DFT results

According to r2SCAN+rVV10, ScB3S6 in P-6 has a formation energy from the elements of -0.78 eV/atom.
According to r²SCAN, CrSc2N3 in P-3m1, No. 164 has an average volume per atom of 10.4 Å³ per atom.